compound & space group & case & method & remark & result \\
\hline
A15 V3Sb & Pm-3n & Bi substituting for Sb, 1 in 8 & r²SCAN+D3(BJ)+SOC & - & substitution energy 1.65 eV \\
Y$_{2}$Mg$_{4}$Ca$_{3}$ (0001) & P$\bar{3}$m1, no. 164 & d$_{slab}$ = 10.2 Å & HISS & doubtful: it includes the strain energy of another functional's geometry & E$_{surf}$ 0.50 J/m2 \\
ordered BaIn$_{0.5}$Ga$_{3.5}$ & P$\bar{4}$m2, no. 115 & neutral Ga vacancy (VGa) (site 2 of 5), relative to the pure elements, supercell of 30 atoms & SevenNet-0 (machine-learned potential) & - & ΔE$_{f}$ 0.60 eV \\
Pb$_{5}$Mg$_{2}$Se$_{7}$ & P$\bar{1}$, no. 2 & Na at the Mg position (NaMg), substituted fraction x = 1/4 & r²SCAN & - & substitution energy 0.68 eV \\
Al$_{5}$Co$_{2}$ & P6$_{3}$/mmc, no. 194 & Ir at the Co position (IrCo) (12-fold site), substituted fraction x = 1/8 & r²SCAN+rVV10 & - & substitution energy -1.30 eV \\
Al$_{5}$Ni$_{2}$Ti (100) & I4/mmm, no. 139 & d$_{slab}$ = 5.9 Å & r²SCAN+rVV10 & - & D(E) averaged from about 0.2 eV below to about 0.2 eV above E$_{F}$ 0.422 states/eV per atom \\
Ga$_{2}$Au$_{2}$MgSr & P$\bar{3}$m1, no. 164 & - & PET-OMat-S (machine-learned potential) & - & cell volume per atom 21.9 Å³ per atom \\
Al$_{2}$In$_{3}$AsSb$_{4}$ & C2, no. 5 & Si at the Sb position (SiSb) (site 3 of 4), substituted fraction x = 1/12 & GGA-PBEsol & - & substitution energy 1.06 eV \\
Pt$_{2}$FeV (100) & Pmmn, no. 59 & d$_{slab}$ = 8.6 Å & r²SCAN & doubtful & ⟨d$_{NN}$⟩ 2.610 angstrom; film thickness measured between the outermost atomic centers 6.558 angstrom; minimum atomic pair distance r$_{min}$ 2.589 angstrom \\
Al$_{4}$W & P1, no. 1 & Bi at the W position (BiW) (11-fold site), substituted fraction x = 1/6 & GGA-PBEsol & - & D(E) averaged from about 0.4 eV below to about 0.4 eV above E$_{F}$ 0.314 states/eV per atom \\
Zn$_{4}$CdSe$_{2}$Te$_{3}$ (11$\bar{2}$0) & R3m, no. 160 & d$_{slab}$ = 6.3 Å & HSE & - & valence band maximum below the vacuum level 5.95 eV \\
ordered Ba$_{0.5}$Sr$_{0.5}$Al & Cmcm, no. 63 & - & HSE & doubtful: it includes the strain energy of another functional's geometry & ΔH$_{f}$ -0.25 eV per atom \\